3C-silicon carbide in F-43m, B incorporated on the C sublattice (B_C), total spin moment of 1 μB in the 0 charge state and 0 μB in the -1 charge state / DD-r2SCAN + one-dimensional multiphonon theory with HSE06 coupling (remark: the carrier changes its orbital on the way; other routes probably dominate; such values missed their lab check badly, and real capture can be far faster) / direct multiphonon electron capture cross-section at room temperature, charge state 0: 1.9e-22 cm²
O3 adsorbed on the β-Si3N4(0001) surface bearing 6.0 Cl and 6.0 NH groups per nm², molecular adsorption, coverage 0.67 nm⁻² / rev-vdW-DF2//r2SCAN+rVV10 (remark: not checked against measurements; at best metastable, as a reacted form is lower in r2SCAN+rVV10) / E_ads (negative for stable adsorption): -0.16 eV